Computed values

Calculations on C7H7N5S in C2/c, no. 15 with r²SCAN+rVV10 yield a mean electron mass of 4.80 m_e.

Calculations on BaYCuTe2Se in Cmcm, no. 63 with r²SCAN+rVV10 yield an electron density of states mass of 0.51 m_e, an effective density of conduction states at 300 K of 9.1e+18 per cm³, a distance to the next conduction band of 0.50 eV, a hole mass of 0.55 m_e, a hole density of states mass of 0.62 m_e and an effective density of valence states at 300 K of 1.2e+19 per cm³.